Computed values

[DFT-r2SCAN] ε-Ti2N [P42/mnm]: c-axis resistivity scaling figure of merit (ρ0λ) = 7.356 10⁻¹⁶ Ω m²
[DFT-PBEsol] Cu2Al3 [P-3m1, no. 164]: c-axis resistivity scaling figure of merit (ρ0λ) = 14.23 10⁻¹⁶ Ω m²
[DFT-PBEsol] B11 TiAg [P4/nmm, no. 129], ε_biax = +3% in the (001) plane: c-axis resistivity scaling figure of merit (ρ0λ) = 32.32 10⁻¹⁶ Ω m², average in-plane stress (tensile positive) = 3.610 GPa
[DFT-PBEsol] Li3Al2 [R-3m, no. 166]: c-axis resistivity scaling figure of merit (ρ0λ) = 18.92 10⁻¹⁶ Ω m²
[DFT-PBEsol] hcp Mg [P6_3/mmc, no. 194], ε_biax = +1% in the (0001) plane: c-axis resistivity scaling figure of merit (ρ0λ) = 8.949 10⁻¹⁶ Ω m², strain-induced change in total energy = 1.221 meV atom⁻¹, average in-plane stress (tensile positive) = 0.798 GPa
[r2SCAN+rVV10] Ni2C [I4/mcm, no. 140], keeping the Ni2B lattice: c-axis resistivity scaling figure of merit (ρ0λ) = 21.98 10⁻¹⁶ Ω m²
[DFT-r2SCAN] Ta2Si [I4/mcm], at 4 GPa: c-axis resistivity scaling figure of merit (ρ0λ) = 15.31 10⁻¹⁶ Ω m²
[DFT-PBEsol] ZrN [P6_3/mmc, no. 194]: c-axis resistivity scaling figure of merit (ρ0λ) = 5.980 10⁻¹⁶ Ω m²
[DFT-r2SCAN] B2 CoAl, under uniaxial strain of -1% in the [001] direction: c-axis resistivity scaling figure of merit (ρ0λ) = 20.69 10⁻¹⁶ Ω m², strain-induced change in total energy = 1.094 meV atom⁻¹, uniaxial stress (tension positive) = -2.988 GPa
[DFT-PBEsol] hexagonal close-packed Zr: c-axis resistivity scaling figure of merit (ρ0λ) = 9.496 10⁻¹⁶ Ω m²
[DFT-PBEsol] hexagonal HfB2, under uniaxial strain of -0.8% in the [0001] direction: c-axis resistivity scaling figure of merit (ρ0λ) = 24.75 10⁻¹⁶ Ω m², strain-induced change in total energy = 0.845 meV atom⁻¹, uniaxial stress (tension positive) = -3.358 GPa
[DFT-PBEsol] Ti2ZrC3 [P-3m1, no. 164]: c-axis resistivity scaling figure of merit (ρ0λ) = 21.98 10⁻¹⁶ Ω m²
[DFT (LDA)] L11 PtCu [R-3m, no. 166], under uniaxial strain of +4.5% in the [0001] direction: c-axis resistivity scaling figure of merit (ρ0λ) = 11.26 10⁻¹⁶ Ω m², strain-induced change in total energy = 22.55 meV atom⁻¹, uniaxial stress (tension positive) = 12.00 GPa
[DFT-r2SCAN] HfTaNbN3 [I4mm]: c-axis resistivity scaling figure of merit (ρ0λ) = 213.9 10⁻¹⁶ Ω m²
[PBE+D3] rock-salt LaSb [Fm-3m], -3% biaxial strain in the (001) plane: c-axis resistivity scaling figure of merit (ρ0λ) = 85.99 10⁻¹⁶ Ω m²
[DFT-PBEsol] rutile-type OsO2, 10 GPa: c-axis resistivity scaling figure of merit (ρ0λ) = 15.82 10⁻¹⁶ Ω m²
[DFT-PBEsol] TiWN2 [P-6m2]: c-axis resistivity scaling figure of merit (ρ0λ) = 73.35 10⁻¹⁶ Ω m²
[DFT-PBEsol] LaNi2Si2 [I4/mmm]: c-axis resistivity scaling figure of merit (ρ0λ) = 9.689 10⁻¹⁶ Ω m²
[DFT-r2SCAN] MoSiAs [P4/nmm, no. 129]: c-axis resistivity scaling figure of merit (ρ0λ) = 15.02 10⁻¹⁶ Ω m²
[DFT-PBEsol] LuCdGe [P6_3/mmc, no. 194], keeping the LuAuGe lattice: c-axis resistivity scaling figure of merit (ρ0λ) = 10.61 10⁻¹⁶ Ω m²
[DFT-PBEsol] Hf2VN3 [P-3m1, no. 164], keeping the Hf2ZrN3 lattice: c-axis resistivity scaling figure of merit (ρ0λ) = 11.35 10⁻¹⁶ Ω m²
[DFT-r2SCAN] LiAg [P4/nmm, no. 129], 2:2 superlattice: c-axis resistivity scaling figure of merit (ρ0λ) = 14.39 10⁻¹⁶ Ω m²
[DFT-r2SCAN] Ta2WN3 [P-6, no. 174], keeping the Ta2NbN3 lattice: c-axis resistivity scaling figure of merit (ρ0λ) = 18.29 10⁻¹⁶ Ω m²
[DFT-r2SCAN] LaRu2Si2 [I4/mmm]: c-axis resistivity scaling figure of merit (ρ0λ) = 10.30 10⁻¹⁶ Ω m²
[DFT-r2SCAN] TaTiNbN3 [I4mm, no. 107], keeping the HfTiNbN3 lattice: c-axis resistivity scaling figure of merit (ρ0λ) = 9.066 10⁻¹⁶ Ω m²
[DFT-r2SCAN] hcp Re [P6_3/mmc, no. 194], 2.5 GPa: c-axis resistivity scaling figure of merit (ρ0λ) = 4.551 10⁻¹⁶ Ω m²
[DFT-r2SCAN] delta-WC: c-axis resistivity scaling figure of merit (ρ0λ) = 31.61 10⁻¹⁶ Ω m²
[DFT-r2SCAN] Pt2In3 [P-3m1, no. 164]: c-axis resistivity scaling figure of merit (ρ0λ) = 28.74 10⁻¹⁶ Ω m²
[DFT-r2SCAN] TiAl2Ru3 [P4/mmm, no. 123]: c-axis resistivity scaling figure of merit (ρ0λ) = 8.453 10⁻¹⁶ Ω m²
[optB88-vdW] Be [P6_3/mmc, no. 194]: c-axis resistivity scaling figure of merit (ρ0λ) = 25.74 10⁻¹⁶ Ω m²
[DFT-r2SCAN] W3Mo2 [I4/mmm, no. 139]: c-axis resistivity scaling figure of merit (ρ0λ) = 8.099 10⁻¹⁶ Ω m²
[DFT-PBEsol] antiperovskite Ni3CdN, ε_biax = +1% in the (001) plane: c-axis resistivity scaling figure of merit (ρ0λ) = 13.24 10⁻¹⁶ Ω m², strain-induced change in total energy = 2.400 meV atom⁻¹, average in-plane stress (tensile positive) = 3.358 GPa